Calculated properties

cubic CdTe(110) on top of tetragonal HgCdTe2(100) [zincblende (110)], fit 4
functional: r²SCAN+rVV10
remark: this method missed its lab check
valence band step from HgCdTe2 to CdTe: -0.27 eV
conduction band step from HgCdTe2 to CdTe: 0.61 eV